Calculations on an In atom (bonded to 5 O at 2.09 to 2.31 Å) in low-density amorphous InGaZnO<sub>4</sub> (4.75 g/cm³) (defect-free, melt-quenched sample 2) with DFT (r2SCAN) (remark: such values missed their lab check, which had only other elements; a learned potential made the glass) yield a quadrupole coupling C_Q of ¹¹⁵In of -149 MHz and a field-gradient asymmetry η of 0.45.
Calculations on the gas-phase electron-impact dissociative ionization e + TaCl<sub>5</sub> → TaCl<sub>4</sub>⁺ + Cl + 2e with CCSD(T)//ωB97X-D3(BJ) (remark: not checked against measurements) yield a thermochemical threshold energy at 0 K of 10.74 eV.
Calculations on an O atom (bonded to 3 In; 3.81 Å from the defect) at interstitial H (charge +1; as a hydroxyl; nearest metals In at 2.6 Å, In at 2.7 Å, In at 2.8 Å, Ga at 3.0 Å and In at 3.2 Å) in In-Ga-Zn oxide (amorphous, 10:1:1 metal atomic ratio) with DFT (r2SCAN) (remark: such values missed their lab check; a learned potential made the glass) yield a quadrupole coupling C_Q of ¹⁷O of 5.08 MHz and a field-gradient asymmetry η of 0.41.
With DFT-PBEsol, we obtain for Cl solute at the Σ13(320)[001] symmetric tilt grain boundary of fcc Cu (1.45 at/nm² of solute) (remark: the same calculation in r2SCAN missed its lab check) a segregation energy from its most stable site in bulk Cu (negative if bound) (most stable site) of -0.88 eV.
Calculations on an O atom (bonded to 3 Ga at 1.82 to 2.01 Å) (the higher in coupling of 2 such) in amorphous Ga2O3 (defect-free, quenched sample 4) with DFT (r2SCAN) (remark: such values missed their lab check; a learned potential made the glass) yield a quadrupole coupling C_Q of ¹⁷O of 6.29 MHz and a field-gradient asymmetry η of 0.44.
Calculations on gaseous NbOF (name: fluorooxoniobium) with ωB97X-D3(BJ) yield a zero-point energy of 0.117 eV.
With scalar-relativistic ωB97M-V, we obtain for an isolated neutral Tc–Bi atom pair (most stable electronic state found, E = 0 for the dissociated atoms) (remark: not checked against measurements; lacks spin-orbit coupling, which matters here) an interaction energy (2 Å apart) of 2.474 eV, an interaction energy (2.2 Å apart) of -0.430 eV and an interaction energy (2.4 Å apart) of -1.457 eV.
With RPBE//rev-vdW-DF2, we obtain for SiH<sub>3</sub>SiHSiH<sub>3</sub>* → SiH<sub>3</sub>SiH* + SiH<sub>3</sub>* on Ni-terminated δ-Ni<sub>2</sub>Si(100) (b < a < c) (remark: not checked against measurements; a bond is so stretched that an adsorbate may be little more than its pieces) a reaction energy (each species adsorbed separately) of -0.28 eV.
Calculations on Ag-for-Ti substitution at the (011) twin interface in TiSi<sub>2</sub> with the C54 structure (substituting on the most open Ti site, one solute atom per 1.13 nm², with a the shortest axis and c the longest) with DFT (r2SCAN) (remark: not checked against measurements) yield a segregation energy from a substitutional site in bulk TiSi2 (negative if bound) of -0.53 eV.
Calculations on the reaction CH4* → CH3* + H* on Al-terminated Al3Ti(110) with harmonic transition-state theory on RPBE//rev-vdW-DF2 yield a log10 of the forward rate constant in s⁻¹ (200 °C) of -7.2, a log10 of the forward rate constant in s⁻¹ (300 °C) of -4.1, a log10 of the forward rate constant in s⁻¹ (400 °C) of -1.8, a log10 of the backward rate constant in s⁻¹ (300 °C, per site at unit coverages) of 3.3 and a log10 of the reaction probability per collision from the gas (300 °C) of -17.1.
With LAK on r²SCAN geometries, we obtain for a Ga atom (bonded to 4 O; 3.18 Å from the defect) (the lower in coupling of 2 such) at interstitial H (charge +1; as a hydroxyl; nearest metals Zn at 2.5 Å, Zn at 2.5 Å, Zn at 2.5 Å, Ga at 3.2 Å and Ga at 3.2 Å) in amorphous In-Ga-Zn oxide (In:Ga:Zn = 1:2:1) (remark: such values missed their lab check; a learned potential made the glass) a quadrupole coupling C_Q of ⁷¹Ga of 11.6 MHz.
With HSE06 ΔSCF on r²SCAN+rVV10 geometries, we obtain for a surface Zr atom (bonded to 6 O, and to O of the adsorbate; 1.5 Å below the adsorbate-free surface's top heavy atom) beside intact adsorbed acetic acid on hydroxylated monoclinic ZrO2(-111), with 4.5 bridging OH per nm² (coverage 0.75 per nm²) (remark: its lab check passed, but had no case like this; at best metastable, as a reacted form is lower; a bond of the surface opens; less sure for a transition metal in a compound) a core-level Zr 3d5/2 binding-energy shift (relative to the substrate's own line) of 0.11 eV.